r2SCAN+rVV10 gives tetragonal (P42/nmc) ZrO2 with Sc on 6.25% of the cation sites and Ta on 6.25% of the cation sites (stress-free, one quasi-random Zr28Sc2Ta2O64 cell) an O effective coordination number of 3.2 and a mean interatomic distance from O to its bonded neighbors of 2.138 angstrom.